compound	symmetry	theory	remark	bulk modulus B [GPa]	experimental value
TaRhNiMn	I-4m2	PBEsol	not the ground state	209	-
Ca2Rh3Ni	R-3m	PET-OMat-S (machine-learned potential)	-	114	-
Mo2WRu3Ni6	C2/m	SevenNet-l3i5 (machine-learned potential)	-	243	-
SrCaIr4Ge4	Cmmm	HSE06	-	121	-
GaAlNP	P3m1	PET-OMat-S (machine-learned potential)	-	98	-
Ti5Te	Cmmm	HSE06	-	122	-
BaSrMg4Au2Ag2	Amm2	MACE-MPA-0 (machine-learned potential)	-	37	-
ZnHfS3	R-3c	PBEsol	-	95	-
La3YSb2Se2	Pm	PBEsol	-	68	-
TiMo3S6Te2	P3m1	rVV10	-	50	-
BaAu2SiSe4	I222	PET-MAD-S 1.6 (machine-learned potential)	-	34	-
BaAuSi	P63/mmc	PET-OMat-S (machine-learned potential)	-	53	-
CdSb2	P-3m1	HSE06	-	40	-
MgPtCuGa	F-43m	PBEsol+SOC	-	135	-
CaAg2SiSeS3	P1	PBEsol	-	46	-
HfIn2Tl	I-4m2	PBEsol	-	82	-
BaLaZn2Ga2	P-3m1	SevenNet-l3i5 (machine-learned potential)	-	42	-
In4Ga3Sb7	R3m	PET-OMAD-S (machine-learned potential)	-	44	-
KRb2Cu3P2	R-3m	PET-OMAD-S (machine-learned potential)	-	25	-
Rb2Mg3GeP4	C222	PBEsol	-	26	-
ScAu2AgGa2	P-3m1	MACE-MPA-0 (machine-learned potential)	-	87	-
ScFClI	R3m	HSE06+D3(BJ)	-	39	-
strontium	Fm-3m	r2SCAN	-	12	bulk modulus = 11.8 GPa (isothermal)
MgPd4Zn2Ga	P4/mmm	MACE-MPA-0 (machine-learned potential)	-	111	-
MgCuInTe3	Cm	PBEsol	-	45	-
Nb6MoPt	Pm-3	PBEsol	-	214	-
ScNi4Sb	F-43m	PBEsol	-	167	-
InAg6Al	P-6m2	PBEsol	-	112	-
RbTlSn2Cl6	R3	HSE06	-	4	-
Ba2ZnGe	Fm-3m	HSE06	-	27	-
HfWCu4	F-43m	PET-OMat-S (machine-learned potential)	-	161	-
Ga3Al2P3N2	R3m	PBEsol	-	106	-